First-principles data

Calculations on the Sr_Ba defect in Ba3Mg4Zn4 (I-42m, no. 121) (sublattice concentration 1/9) with HISS yield an electronic DOS in a window of about ±0.4 eV centered on the Fermi energy of 0.685 states/eV per atom.
With PBEsol, we obtain for vanadium substituting for molybdenum in D019 MoCo3 (P63/mmc, no. 194) (sublattice concentration 1/6) an electronic DOS in a window of about ±0.4 eV centered on the Fermi energy of 0.911 states/eV per atom, a near-EF spin polarization of -2.67 %, a net spin magnetisation per cell of 4.349 μ_B and a largest local magnetic moment (spin contribution) of 0.321 μ_B.
Calculations on the V_Pt[0] defect in FeIr6Pt (P4/mmm, no. 123) (32 atoms/cell) with LDA yield an electronic DOS in a window of about ±0.4 eV centered on the Fermi energy of 1.206 states/eV per atom, a near-EF spin polarization of 11.36 % and a largest local magnetic moment (spin contribution) of 2.211 μ_B.
With r2SCAN, we obtain for the Pb_Ca defect in Ca3TlN (Pm-3m, no. 221) (sublattice concentration 1/24) an electronic DOS in a window of about ±0.4 eV centered on the Fermi energy of 0.621 states/eV per atom.
Calculations on hexagonal Ti3Sn with WC yield an electronic DOS in a window of about ±0.4 eV centered on the Fermi energy of 1.260 states/eV per atom.
With MS-PBEl, we obtain for the Au_Pt defect (site 1 of 4) in Ti2Pt9Ge (P4/mmm, no. 123) (sublattice concentration 1/18) an electronic DOS in a window of about ±0.4 eV centered on the Fermi energy of 0.569 states/eV per atom.
With PBEsol, we obtain for Pt substituting for Ir in Ba2IrO6 (P63mc) (1 in 4) an electronic DOS in a window of about ±0.4 eV centered on the Fermi energy of 0.611 states/eV per atom.
With PBEsol, we obtain for Ra2ScWO6 (Fm-3m, no. 225) an electronic DOS in a window of about ±0.4 eV centered on the Fermi energy of 0.262 states/eV per atom.